First-principles data

Formula; Symmetry; System; Functional; Remark; Result
beta-trisilicon tetranitride; P6_3/m, #176; palladium at the silicon position, charge +1, spin 1/2, about Cs symmetry, nucleus: N with 2 Si at 1.75 Å and 1 Pd at 1.83 Å, 1.83 Å from the atom with the most spin; DD-PBE0 on HSE06 geometries; -; "a_iso(¹⁴N) 9.57 MHz; axial part b of the ¹⁴N hyperfine interaction (A∥ = a_iso + 2b) 11.9 MHz; ¹⁴N nuclear quadrupole coupling constant -1.70 MHz; N↑ − N↓ in the atom's Voronoi cell 0.029 electrons"
2H-aluminium nitride; -; zinc at the aluminum position adjacent to zinc at the aluminum position, charge +1, spin 3/2, about Cs symmetry, nucleus: N with 2 Al at 1.86 to 1.92 Å and 2 Zn at 1.99 Å, 3.27 Å from the atom with the most spin; r2SCAN on HSE06 geometries; in a test radical the isotropic part was over 25% off the all-electron value; "a_iso(¹⁴N) 9.29 MHz; axial part b of the ¹⁴N hyperfine interaction (A∥ = a_iso + 2b) 6.13 MHz"